Calculated properties

When CsV₂O₄(IO₃)₃ (No. 46) is calculated with r2SCAN meta-GGA, the electron effective mass m* is 7.30 m₀.
We ran r2SCAN with spin–orbit coupling on AgHg₂BS₄ (No. 31) and found that its valence-band spin splitting Δv is 13 meV and its spin-orbit-induced spin splitting in the conduction band is 0.00 meV.